Relaxed structures from a DFT study of a single Ag adatom on Ag(111) under 1.5% of biaxial tension

They can include metastable forms and reference structures, such as a clean host or a free molecule. Learned potentials proposed many of the starting structures, and made any amorphous part.

A clean slab (Ag64), relaxed in r2SCAN+rVV10 with the first 32 atoms held:
64
Lattice="11.7045 0 0 5.8522 10.1364 0 0 0 22.6" pbc="T T F"
Ag 1.463 0.845 2
Ag 4.389 0.845 2
Ag 7.315 0.845 2
Ag 10.241 0.845 2
Ag 2.926 3.379 2
Ag 5.852 3.379 2
Ag 8.778 3.379 2
Ag 11.705 3.379 2
Ag 4.389 5.913 2
Ag 7.315 5.913 2
Ag 10.241 5.913 2
Ag 13.168 5.913 2
Ag 5.852 8.447 2
Ag 8.778 8.447 2
Ag 11.705 8.447 2
Ag 14.631 8.447 2
Ag 2.926 1.689 4.354
Ag 5.852 1.689 4.354
Ag 8.778 1.689 4.354
Ag 11.705 1.689 4.354
Ag 4.389 4.223 4.354
Ag 7.315 4.223 4.354
Ag 10.241 4.223 4.354
Ag 13.168 4.223 4.354
Ag 5.852 6.758 4.354
Ag 8.778 6.758 4.354
Ag 11.705 6.758 4.354
Ag 14.631 6.758 4.354
Ag 7.315 9.292 4.354
Ag 10.241 9.292 4.354
Ag 13.167 9.292 4.354
Ag 16.094 9.292 4.354
Ag 0 0 6.648
Ag 2.926 0 6.648
Ag 5.852 0 6.648
Ag 8.778 0 6.648
Ag 1.463 2.534 6.648
Ag 4.389 2.534 6.648
Ag 7.315 2.534 6.648
Ag 10.241 2.534 6.648
Ag 2.926 5.068 6.648
Ag 5.852 5.068 6.648
Ag 8.778 5.068 6.648
Ag 11.704 5.068 6.648
Ag 4.389 7.602 6.648
Ag 7.315 7.602 6.648
Ag 10.241 7.602 6.648
Ag 13.168 7.602 6.648
Ag 1.463 0.845 8.957
Ag 4.389 0.845 8.957
Ag 7.315 0.845 8.957
Ag 10.241 0.845 8.957
Ag 2.926 3.379 8.957
Ag 5.852 3.379 8.957
Ag 8.778 3.379 8.957
Ag 11.705 3.379 8.957
Ag 4.389 5.913 8.957
Ag 7.315 5.913 8.957
Ag 10.241 5.913 8.957
Ag 13.168 5.913 8.957
Ag 5.852 8.447 8.957
Ag 8.778 8.447 8.957
Ag 11.705 8.447 8.957
Ag 14.631 8.447 8.957

A clean slab (Ag64), relaxed in PBEsol with the first 32 atoms held:
64
Lattice="11.639 0 0 5.8195 10.0797 0 0 0 22.4737" pbc="T T F"
Ag 1.455 0.84 1.989
Ag 4.365 0.84 1.989
Ag 7.274 0.84 1.989
Ag 10.184 0.84 1.989
Ag 2.91 3.36 1.989
Ag 5.819 3.36 1.989
Ag 8.729 3.36 1.989
Ag 11.639 3.36 1.989
Ag 4.365 5.88 1.989
Ag 7.274 5.88 1.989
Ag 10.184 5.88 1.989
Ag 13.094 5.88 1.989
Ag 5.819 8.4 1.989
Ag 8.729 8.4 1.989
Ag 11.639 8.4 1.989
Ag 14.549 8.4 1.989
Ag 2.91 1.68 4.33
Ag 5.819 1.68 4.33
Ag 8.729 1.68 4.33
Ag 11.639 1.68 4.33
Ag 4.365 4.2 4.33
Ag 7.274 4.2 4.33
Ag 10.184 4.2 4.33
Ag 13.094 4.2 4.33
Ag 5.819 6.72 4.33
Ag 8.729 6.72 4.33
Ag 11.639 6.72 4.33
Ag 14.549 6.72 4.33
Ag 7.274 9.24 4.33
Ag 10.184 9.24 4.33
Ag 13.094 9.24 4.33
Ag 16.004 9.24 4.33
Ag 0 0 6.607
Ag 2.91 0 6.607
Ag 5.82 0 6.607
Ag 8.729 0 6.607
Ag 1.455 2.52 6.607
Ag 4.365 2.52 6.607
Ag 7.274 2.52 6.607
Ag 10.184 2.52 6.607
Ag 2.91 5.04 6.607
Ag 5.819 5.04 6.607
Ag 8.729 5.04 6.607
Ag 11.639 5.04 6.607
Ag 4.365 7.56 6.607
Ag 7.274 7.56 6.607
Ag 10.184 7.56 6.607
Ag 13.094 7.56 6.607
Ag 1.455 0.84 8.893
Ag 4.365 0.84 8.893
Ag 7.274 0.84 8.893
Ag 10.184 0.84 8.893
Ag 2.91 3.36 8.893
Ag 5.819 3.36 8.893
Ag 8.729 3.36 8.893
Ag 11.639 3.36 8.893
Ag 4.365 5.88 8.893
Ag 7.274 5.88 8.893
Ag 10.184 5.88 8.893
Ag 13.094 5.88 8.893
Ag 5.819 8.4 8.893
Ag 8.729 8.4 8.893
Ag 11.639 8.4 8.893
Ag 14.549 8.4 8.893

A clean slab (Ag64), relaxed in RPBE with the first 32 atoms held:
64
Lattice="12.0888 0 0 6.0444 10.4693 0 0 0 23.3422" pbc="T T F"
Ag 1.511 0.873 2.066
Ag 4.533 0.873 2.066
Ag 7.556 0.873 2.066
Ag 10.578 0.873 2.066
Ag 3.022 3.49 2.066
Ag 6.044 3.49 2.066
Ag 9.067 3.49 2.066
Ag 12.089 3.49 2.066
Ag 4.533 6.107 2.066
Ag 7.556 6.107 2.066
Ag 10.578 6.107 2.066
Ag 13.6 6.107 2.066
Ag 6.044 8.724 2.066
Ag 9.067 8.724 2.066
Ag 12.089 8.724 2.066
Ag 15.111 8.724 2.066
Ag 3.022 1.745 4.497
Ag 6.044 1.745 4.497
Ag 9.067 1.745 4.497
Ag 12.089 1.745 4.497
Ag 4.533 4.362 4.497
Ag 7.556 4.362 4.497
Ag 10.578 4.362 4.497
Ag 13.6 4.362 4.497
Ag 6.044 6.979 4.497
Ag 9.067 6.979 4.497
Ag 12.089 6.979 4.497
Ag 15.111 6.979 4.497
Ag 7.556 9.597 4.497
Ag 10.578 9.597 4.497
Ag 13.6 9.597 4.497
Ag 16.622 9.597 4.497
Ag 0 0 6.859
Ag 3.022 0 6.859
Ag 6.044 0 6.859
Ag 9.067 0 6.859
Ag 1.511 2.617 6.859
Ag 4.533 2.617 6.859
Ag 7.556 2.617 6.859
Ag 10.578 2.617 6.859
Ag 3.022 5.235 6.859
Ag 6.044 5.235 6.859
Ag 9.067 5.235 6.859
Ag 12.089 5.235 6.859
Ag 4.533 7.852 6.859
Ag 7.556 7.852 6.859
Ag 10.578 7.852 6.859
Ag 13.6 7.852 6.859
Ag 1.511 0.873 9.244
Ag 4.533 0.873 9.244
Ag 7.556 0.873 9.244
Ag 10.578 0.873 9.244
Ag 3.022 3.49 9.244
Ag 6.044 3.49 9.244
Ag 9.067 3.49 9.244
Ag 12.089 3.49 9.244
Ag 4.533 6.107 9.244
Ag 7.556 6.107 9.244
Ag 10.578 6.107 9.244
Ag 13.6 6.107 9.244
Ag 6.044 8.724 9.244
Ag 9.067 8.724 9.244
Ag 12.089 8.724 9.244
Ag 15.111 8.724 9.244
